Crystal	Symmetry	Case	Theory	Shortest H–Zr interatomic distance [Å]	k_stretch(H–Zr) for the nearest Zr [eV/Å²]	Interatomic distance r(H–O) to the 4th closest O atom [Å]	k_stretch(H–O) for the 4th nearest O [eV/Å²]
monoclinic ZrO2	P21/c	interstitial H, charge +1	DFT (PBEsol)	2.36	2.5	2.47	-0.6